DFT results

Calculations on a Ga atom (bonded to 4 O; 2.67 Å from the defect) at an O vacancy holding one H (charge -1; as H on metal; the missing O was bonded to 1 In, 1 Ga and 1 Zn; nearest metals In at 1.9 Å, Ga at 2.1 Å, Zn at 2.1 Å, Ga at 2.8 Å and Ga at 3.2 Å) in amorphous InGaZnO4 with DFT (r2SCAN) (remark: not checked against measurements; a learned potential made the glass; it may ionize in a larger cell; metals trap two of the electrons, and in HSE06 such forms are almost never as stable as charge +1; without the cell's charged background, about 0.2 eV higher per unit of positive charge; with the core hole its sign may differ) yield a Ga 1s binding energy shift without final-state effects, relative to the Ga average in the defect-free film of -0.22 eV and a Ga 1s binding energy shift in the initial-state approximation, relative to the same atom without the defect of -0.27 eV.